DFT results

tetragonal Tl₃V₂F₇ (#139) was studied in r2SCAN+U shifted to the HSE06 gap, where its computed absorption onset energy minus bandgap equals 0.29 eV, its direct absorption onset at α = 10 μm⁻¹ equals 5.25 eV, its α_direct at λ = 589 nm equals 0.47 per μm and its photovoltaic efficiency limit of a 0.5 μm film from direct optical transitions equals 13.9 %.

CsGaO2 (Pbca) was studied in r2SCAN, where its formation energy per atom equals -1.98 eV per atom.

Within r2SCAN, tetragonal Rh₂CdGa (#123) is found to have a plasma frequency of 5.37 eV, an rms Fermi velocity ⟨v_F²⟩^(1/2) of 7.15 ×10⁵ m/s, a resistivity–mean free path product (ρλ) of 13.4 ×10⁻¹⁶ Ω m², a minimum plasma frequency of 4.65 eV, a max. plasma freq. of 5.69 eV and a resistivity × MFP along the best axis of 12.0 ×10⁻¹⁶ Ω m².

monoclinic C₈H₁₀Ag₂N₆O₄S (#15) was studied in r2SCAN+rVV10, where its formation energy per atom equals -0.30 eV per atom.

Within r2SCAN+rVV10, rhombohedral RbK₂LaCl₆ (#146) is found to have a La NQCC (absolute value) of 6.55 MHz and a highest NQR transition frequency for La of 1.40 MHz.

BaSrNF (R3m) was studied in HSE06, where its computed bandgap energy equals 2.81 eV.

orthorhombic SnBrCl (#62) was studied in r2SCAN+rVV10 shifted to the HSE06 gap, where its static refractive index n(0) equals 2.31, its optical permittivity ε_opt equals 5.33, its n at 589 nm equals 2.44, its optical birefringence (λ → ∞) equals 0.147, its optical birefringence at 589 nm equals 0.176 and its Abbe value equals 13.

trigonal LiCdSbF₆ (#149) was studied in r2SCAN+SOC, where its r2SCAN gap with SOC equals 3.58 eV.

Within r2SCAN+U, triclinic KMoF₄ (#2) is found to have an energy above the convex hull of 15 meV per atom and a density ρ of 3.59 g/cm³.

Within r2SCAN, orthorhombic Y₃Zn₄Si₄ (#71) is found to have a 4d-projected local density of states at the Fermi level per eV per yttrium atom of 0.55, a 3d-projected local density of states at the Fermi level per eV per zinc atom of 0.013 and a 3p-projected local density of states at the Fermi level per eV per silicon atom of 0.17.

Within r2SCAN+rVV10, C3F4 (Pbcn) is found to have a computed lowest direct bandgap of 5.57 eV.

Within r2SCAN, tetragonal FeCo₂Ir₉ (#123) is found to have a 3d-projected local density of states at the Fermi level per eV per iron atom of 0.46, a 3d-projected local density of states at the Fermi level per eV per cobalt atom of 0.74 and a 5d-projected local density of states at the Fermi level per eV per iridium atom of 0.80.